{"formula": "La5RuTe2 (lanthanum ruthenium telluride)", "sg": "#55", "case": "(100) slab, La termination above La and Te", "xc": "r²SCAN+rVV10", "outward relaxation of surface La atoms relative to the slab center [angstrom]": -0.04}